{"formula": "CrVO4 (chromium vanadate)", "sg": "#13", "xc": "r2SCAN+U", "net magnetization [μ_B/atom]": 0.00}